Computed values

formula; case; functional; remark; result
second transition state in the aqueous oxidation of the Si-C bond of Si(OH)F2-CH2SiH3 (a cluster model of SiC or SiCO) by H2SO5; "3 further explicit waters, etchant at 1 mol/L, its parts already together, multistep oxidation; at this point: C-O forms, Si-C breaks, O-O breaks and H transfer"; ωB97M-V/SMD//B3LYP-D4; probably too high, as this functional overestimates saddles with a long O-O bond; "Si–C(leaving group) Wiberg bond index 0.56; IAO partial charge of the central Si 1.94 e; charge of the departing C atom in the intrinsic atomic orbital basis -1.02 e"
first transition state in the aqueous cleavage of the Si-C bond of Si(OH)2F-CH3 (a cluster model of a low-k organosilicate) by two HF; "3 further explicit waters, etchant at 1 mol/L, its parts already together, associative path; at this point: Si-F forms"; ωB97M-V/SMD//B3LYP-D4; -; "Si–C(leaving group) Wiberg bond index 0.80; IAO partial charge of the central Si 1.88 e; charge of the departing C atom in the intrinsic atomic orbital basis -0.94 e; WBI(Si–F, forming) 0.18"